hybrid DFT (HSE06) gives hexagonal Y₃IrNi₂Al₃ (101̄0) [P6̄2m] (film 18.1 angstroms in thickness) a work function of 2.99 eV.

optB88-vdW predicts that orthorhombic SrLaIr₂Ge₄ (010) [Amm2] (film 8.8 angstroms in thickness) has a density of states within about 0.2 eV of the Fermi level of 0.623 states/eV per atom.

As measured, CoPt (P4/mmm) has a band gap of 0 eV (metallic, no gap). DFT (r2SCAN) predicts that rhombohedral CoPt [R3m] has a calculated band gap of 0.00 eV.

DFT (PBEsol) gives tetragonal CsAgBr₂ (100) [P4/nmm] (film 10.4 angstroms in thickness) an ionization energy of 5.36 eV.

SG4 gives monoclinic Y₂Rh₂Zn [C2/c] (remark: doubtful: it includes the strain energy of another functional's geometry) an energy of formation of -0.69 eV/atom.

AM05 predicts that a (101)-oriented slab of Cu₂Al₅ (roughly 8 angstroms thick) has a calculated band gap of 0.00 eV.

In the lab, MoO2 (P21/c) shows a work function of 5.9 eV (photoemission spectroscopy). DFT (PBEsol) predicts that tetragonal molybdenum dioxide (101) (film 7.8 angstroms in thickness) (remark: doubtful) has a work function of 4.01 eV.

DFT (r2SCAN) predicts that F incorporated on the O sublattice (site 4 of 5) in orthorhombic ScAlTiO₅ [Cmc2₁] (1/30 substitution) has a net spin moment of the cell of 1 μB and a largest spin moment on one atom of 0.620 μB.

hybrid DFT (HSE06) predicts that a neutral Cu vacancy in Pt3CuAl2 [P4/mmm] (24-atom cell, from the pure elements) (remark: doubtful: it includes the strain energy of another functional's geometry) has a defect formation energy of 1.09 eV.

HSEsol+SOC predicts that monoclinic BaCu₄P₂ (110) [C2/m] (film 7.6 angstroms in thickness) has a calculated band gap of 0.00 eV.

hybrid DFT (HSE06) gives I incorporated on the Cl sublattice in tetragonal AuCl (gold(I) chloride) [I4₁/amd] (with 25% iodine) a lattice constant a of 7.331 Å, a lattice constant c of 9.375 Å, a mean distance from the doped site to its 2 nearest neighbours of 2.544 Å and a change in volume per atom of 10.11 %.

hybrid DFT (HSE06) predicts that tetragonal Mg₂LaZn₄ [I4/mmm] has a calculated band gap of 0.00 eV.